DFT results

When TiV2O7 (space group Pa-3) is calculated with r²SCAN, the m*_DOS (electrons) is 1.8 mₑ, the electron effective density of states (Nc) at 300 K is 6.1e+19 cm⁻³, the gap to the next-higher conduction band is 0.00 eV, the m_h is 5.2 mₑ, the m_dh* is 12 mₑ and the effective density of states for holes at T = 300 K is 1e+21 cm⁻³.

We ran r²SCAN on orthorhombic LaNiOs (space group Imma) and found that its average QTAIM atomic volume of La is 19.1 Å^3, its average QTAIM atomic volume of Ni is 14.3 Å^3 and its average QTAIM atomic volume of Os is 20.2 Å^3.

We ran r²SCAN on orthorhombic RuSiY2 (space group Amm2) and found that its elastic tensor component C44 is 44.3 GPa, its elastic tensor component C55 is 39.3 GPa and its elastic tensor component C66 is 45.6 GPa.

We ran r²SCAN on orthorhombic Pd4Si6Y5 (space group Immm) and found that its imaginary part of the interband dielectric function at 0.5 eV is 34, its imaginary part of the interband dielectric function at 0.75 eV is 26, its imaginary part of the interband dielectric function at 1 eV is 23, its imaginary part of the interband dielectric function at 1.25 eV is 19, its imaginary part of the interband dielectric function at 1.5 eV is 18 and its imaginary part of the interband dielectric function at 2 eV is 17.

When V3C2As (space group P63/mmc) is calculated with r²SCAN, the hyperbolic bandwidth is 0.00 eV and the interband ε_2 averaged over 800–2500 nm is 45.

We ran r²SCAN on triclinic C4Fe5Mn5 (space group P1) and found that its average QTAIM atomic volume of Mn is 9.6 Å^3, its average QTAIM atomic volume of Fe is 10.3 Å^3 and its average QTAIM atomic volume of C is 9.4 Å^3.

We ran r²SCAN on orthorhombic CoMgSi2 (space group Cmcm) and found that its DOS at E_F is 0.33 per eV per atom.

When orthorhombic BCoRe (space group Pnma) is calculated with r²SCAN (remark: metallic, and in good metals electrons carry most of the heat), the ratio of bulk to shear moduli (K/G) is 2.52, the speed of longitudinal sound waves is 6.28 km/s, the transverse speed of sound is 3.20 km/s, the average speed of sound is 3.59 km/s, the Debye characteristic temperature is 499 K and the minimum lattice thermal conductivity κ_min is 1.5 W/mK.

We ran r²SCAN on monoclinic BeP2 (space group P21/c) and found that its hole effective mass along the c axis is 0.21 mₑ, its effective mass of holes normal to the (100) plane is 0.66 mₑ and its effective hole mass parallel to b is 3.7 mₑ.

When orthorhombic KLiSe4Y2 (space group Cmcm) is calculated with r2SCAN+rVV10, the atomic volume is 25.8 A^3/atom.

When Ba2ZrVO6 (space group I4/mmm) is calculated with r2SCAN+U shifted to the HSE06 gap, the ordinary refractive index at 589 nm is 2.21 and the c-axis refractive index at 589 nm is 2.31.

When monoclinic Co2La5 (space group C2/c) is calculated with r²SCAN, the unscreened plasma frequency is 1.94 eV, the root mean square (RMS) electron velocity on the Fermi surface is 2.33 ×10⁵ m/s, the electrical resistivity times electron MFP is 32.2 ×10⁻¹⁶ Ω m², the ω_p,min is 1.62 eV, the largest intraband plasma frequency is 2.32 eV and the product of resistivity and electron mean free path along the most favourable axis is 23.1 ×10⁻¹⁶ Ω m².

We ran HSE on trigonal Cl6CsMgRu (space group P312) and found that its computed E_g is 2.17 eV.

We ran r²SCAN on tetragonal FePd2Pt (space group P4/mmm) and found that its normalized volume derivative of the magnetic moment, (V/M)(dM/dV) is 0.27 and its modulus of hydrostatic compression is 206 GPa.

When Na4Ra3Sb4 (space group Immm) is calculated with r2SCAN+rVV10, the E_form is -0.91 eV/atom.

When cubic MnRh2Se4 (space group Fd-3m) is calculated with r²SCAN, the average net Bader charge per Mn atom is 1.08 e, the average net Bader charge per Rh atom is 0.38 e and the average net Bader charge per Se atom is -0.46 e.

We ran r2SCAN+rVV10 on C5H5N5O5 (space group C2/c) and found that its E_form is -0.19 eV/atom.

We ran r²SCAN on tetragonal CuOSY (space group P4/nmm) and found that its S 3p electron count per atom (filled states) is 4.9 and its barycentre of the filled part of the S 3p band referenced to the valence band edge E_v is -3.91 eV.

When trigonal AgInSe2 (space group P3m1) is calculated with r2SCAN+rVV10, the Ag-4d N(E_F) per eV per Ag atom is 0.16, the In-5s N(E_F) per eV per In atom is 0.052, the In-5p N(E_F) per eV per In atom is 0.040 and the Se-4p N(E_F) per eV per Se atom is 0.22.

When monoclinic IrPd2Pt6 (space group C2/m) is calculated with r²SCAN, the mean local plus induced spin moment per Ir atom is 0.47 Bohr magnetons and the mean local plus induced spin moment per Pd atom is 0.22 Bohr magnetons.

We ran r²SCAN on tetragonal Co8Ir (space group I4/mmm) and found that its elastic tensor component C11 is 395 GPa, its elastic tensor component C12 is 77.4 GPa, its elastic tensor component C13 is 174 GPa, its elastic tensor component C33 is 279 GPa, its elastic tensor component C44 is 158 GPa and its elastic tensor component C66 is 55.9 GPa.

We ran r2SCAN+rVV10 on Eu-151 Moessbauer spectrometry of tetragonal Br2Eu (space group P4/n) and found that its mean isomer shift δ with respect to EuF3 is -14.4 mm/s.

We ran r²SCAN on tetragonal BaGeNiSn2 (space group I4mm) and found that its Ba-5d N(E_F) per eV per Ba atom is 0.20, its Ni-3d N(E_F) per eV per Ni atom is 0.37, its Sn-5s N(E_F) per eV per Sn atom is 0.067, its Sn-5p N(E_F) per eV per Sn atom is 0.25, its Ge-4s N(E_F) per eV per Ge atom is 0.023 and its Ge-4p N(E_F) per eV per Ge atom is 0.40.

When orthorhombic Ir2Ni2W3 (space group Cmmm) is calculated with r²SCAN, the imaginary part of the interband dielectric function at 3 eV is 23 and the imaginary part of the interband dielectric function at 5 eV is 13.